{"formula": "gas-phase reaction Ti(OEt)4 + SiH4 → TiH(OEt)3 + SiH3(OEt)", "xc": "ωB97M(2)//PBE0-D3(BJ)", "remark": "not checked against measurements", "reaction enthalpy change, ΔH_rxn (298 K) [kJ/mol]": 64.1}
{"formula": "the gas-phase reaction W(O)HBr3 → WOBr2 + HBr", "xc": "PBE0-D3(BJ)", "remark": "not checked against measurements; a ground state's spin is unsure", "reaction enthalpy change, ΔH_rxn (298 K) [kJ/mol]": 160.9, "reaction entropy change at 298 K, 1 bar [J/(mol K)]": 161}
{"formula": "the gas-phase reaction CH2CHCHCCCH2 → CH2CCCHCCH + H2", "xc": "rev-vdW-DF2//PBE0-D3(BJ)", "remark": "not checked against measurements", "molar enthalpy of reaction at 298 K [kJ/mol]": 183.2}
{"formula": "gas-phase reaction Al(dmap)(CH3)2 → Al(CH3N(CH2)CH2CH(CH3)O)(CH3) + CH4", "case": "dmap: 1-dimethylamino-2-propoxide", "xc": "r²SCAN+rVV10//PBE0-D3(BJ)", "remark": "not checked against measurements", "molar enthalpy of reaction at 298 K [kJ/mol]": 101.3}
{"formula": "the gas-phase reaction SiMe3(OtBu) → SiMe3(OH) + Me2C=CH2", "xc": "PBE0-D3(BJ)", "remark": "not checked against measurements", "reaction enthalpy change, ΔH_rxn (298 K) [kJ/mol]": 61.3, "reaction entropy change at 298 K, 1 bar [J/(mol K)]": 187}
{"formula": "gas-phase reaction WOI2 → WI2 + O", "xc": "PBE0-D3(BJ)", "remark": "not checked against measurements", "molar enthalpy of reaction at 298 K [kJ/mol]": 712.7, "ΔS at 298 K and 1 bar [J/(mol K)]": 139}
{"formula": "gas-phase reaction As(NEt2)3 + H2O → As(NEt2)2(OH) + HNEt2", "xc": "r²SCAN-D4//PBE0-D3(BJ)", "remark": "not checked against measurements", "reaction enthalpy change, ΔH_rxn (298 K) [kJ/mol]": -30.0}
{"formula": "gas-phase reaction MoCl5 + Si(OH)(OSiH3)3 → Mo(OSi(OSiH3)3)Cl4 + HCl", "case": "second reactant: a molecular model of a lone silanol; surface modeled: silica", "xc": "ωB97M-V//ωB97X-D3(BJ)", "remark": "not checked against measurements", "enthalpy change from reactants to products at 298 K [kJ/mol]": -56.1, "ΔrG(100 °C, 1 bar) [kJ/mol]": -31.3, "ΔrG(200 °C, 1 bar) [kJ/mol]": -24.6, "ΔrG(300 °C, 1 bar) [kJ/mol]": -18.0, "ΔrG(400 °C, 1 bar) [kJ/mol]": -11.5}
{"formula": "gas-phase reaction Zn(NEt2)2 → ZnH(NEt2) + EtN=CHMe", "xc": "PBE0-D3(BJ)", "remark": "not checked against measurements", "reaction enthalpy change, ΔH_rxn (298 K) [kJ/mol]": 94.8, "reaction entropy change at 298 K, 1 bar [J/(mol K)]": 187}
{"formula": "gas-phase reaction Al(OEt)3 → Al(OH)(OEt)2 + C2H4", "xc": "ωB97M-V//PBE0-D3(BJ)", "remark": "not checked against measurements", "reaction enthalpy change, ΔH_rxn (298 K) [kJ/mol]": 51.2, "ΔG (298 K, 1 bar) [kJ/mol]": 1, "ΔG (500 K, 1 bar) [kJ/mol]": -35, "ΔG (700 K, 1 bar) [kJ/mol]": -72}
{"formula": "the gas-phase oxidative addition IrCl3 + HCl → IrHCl4", "xc": "r²SCAN-D4//ωB97X-D3(BJ)", "remark": "the same calculation in ωB97M-V missed its lab check on transition metals' reaction enthalpies; strong spin-orbit coupling is left out", "enthalpy change from reactants to products at 298 K [kJ/mol]": -70.0}
{"formula": "gas-phase reaction SnEt2 → SnHEt + C2H4", "xc": "r²SCAN-D4//PBE0-D3(BJ)", "remark": "not checked against measurements", "reaction enthalpy change, ΔH_rxn (298 K) [kJ/mol]": 114.2}
{"formula": "gas-phase reaction SiH3N(CH3)2 → SiH3NCH3 + CH3", "xc": "PBE0-D3(BJ)", "remark": "not checked against measurements", "molar enthalpy of reaction at 298 K [kJ/mol]": 345.0, "ΔS at 298 K and 1 bar [J/(mol K)]": 181}
{"formula": "gas-phase reaction Zn(iPr-amd)(C2H5) → Zn(CH3CH(CH3)NC(CH3)NH)(C2H5) + CH3CHCH2", "case": "iPr-amd: N,N'-diisopropylacetamidinate", "xc": "PBE0-D3(BJ)", "remark": "not checked against measurements", "molar enthalpy of reaction at 298 K [kJ/mol]": 85.1, "ΔS at 298 K and 1 bar [J/(mol K)]": 188}
{"formula": "the gas-phase abstraction RhCl(PF3)2 + CH3 → Rh(PF3)2 + CH3Cl", "xc": "r²SCAN-D4//ωB97X-D3(BJ)", "remark": "the same calculation in ωB97M-V missed its lab check on transition metals' reaction enthalpies", "enthalpy change from reactants to products at 298 K [kJ/mol]": 37.7}
{"formula": "gas-phase reaction B(OiPr)3 → B(OH)(OiPr)2 + propene", "xc": "ωB97M-V//PBE0-D3(BJ)", "remark": "not checked against measurements", "reaction enthalpy change, ΔH_rxn (298 K) [kJ/mol]": 64.9, "ΔG (298 K, 1 bar) [kJ/mol]": 7, "ΔG (500 K, 1 bar) [kJ/mol]": -34, "ΔG (700 K, 1 bar) [kJ/mol]": -75}
{"formula": "gas-phase reaction Pt(MeCp)(CH3)3 → Pt(MeCp)(CH3) + C2H6", "xc": "RPBE//PBE0-D3(BJ)", "remark": "not checked against measurements; a ground state's spin is unsure", "molar enthalpy of reaction at 298 K [kJ/mol]": 27.4}
{"formula": "gas-phase reaction Ge(NEtMe)2 → Ge(NHMe)(NEtMe) + C2H4", "xc": "ωB97M(2)//PBE0-D3(BJ)", "remark": "not checked against measurements", "reaction enthalpy change, ΔH_rxn (298 K) [kJ/mol]": 71.6}
{"formula": "the gas-phase reaction W(OiPr)6 → W(OH)(OiPr)5 + propene", "xc": "r²SCAN-D4//PBE0-D3(BJ)", "remark": "not checked against measurements", "reaction enthalpy change, ΔH_rxn (298 K) [kJ/mol]": 81.7}
{"formula": "gas-phase reaction CH3C(O)OH + cyclo[CH2SiH2CH2SiH2] → CH3SiH2CH2SiH2OC(CH3)O", "case": "second reactant: a molecular model of a carbosilane ring of two Si; surface modeled: a low-k organosilicate", "xc": "PW6B95-D3(BJ)//ωB97X-D3(BJ)", "remark": "not checked against measurements", "enthalpy change from reactants to products at 298 K [kJ/mol]": -168.5}
{"formula": "gas-phase reaction SiCl3(CH2CH2CH3) + cyclo[NHSiH2NHSiH2] → SiCl2(CH2CH2CH3)(NHSiH2NHSiH2Cl)", "case": "second reactant: a molecular model of a silazane ring of two Si; surface modeled: silicon nitride", "xc": "PBE0-D3(BJ)//ωB97X-D3(BJ)", "remark": "not checked against measurements; a structure keeps a stray imaginary mode", "enthalpy change from reactants to products at 298 K [kJ/mol]": -124.5}
{"formula": "gas-phase reaction SiF(CH3)3 → SiF(CH3)2 + CH3", "xc": "PBE0-D3(BJ)", "remark": "not checked against measurements", "molar enthalpy of reaction at 298 K [kJ/mol]": 384.0, "ΔS at 298 K and 1 bar [J/(mol K)]": 172}
{"formula": "the gas-phase reaction MoO2Br2 + Si(OH)2(OSiH3)2 → MoO(OSi(OH)(OSiH3)2)(OH)Br2", "case": "second reactant: a molecular model of a geminal silanol; surface modeled: silica", "xc": "ωB97M-V//ωB97X-D3(BJ)", "remark": "not checked against measurements", "enthalpy change from reactants to products at 298 K [kJ/mol]": -28.5, "ΔrG(100 °C, 1 bar) [kJ/mol]": 50.4, "ΔrG(200 °C, 1 bar) [kJ/mol]": 71.9, "ΔrG(300 °C, 1 bar) [kJ/mol]": 93.3, "ΔrG(400 °C, 1 bar) [kJ/mol]": 114.6}
{"formula": "the gas-phase reaction ZrCp2Cl2 → ZrCp2Cl + Cl", "xc": "optB88-vdW//PBE0-D3(BJ)", "remark": "not checked against measurements", "molar enthalpy of reaction at 298 K [kJ/mol]": 427.8}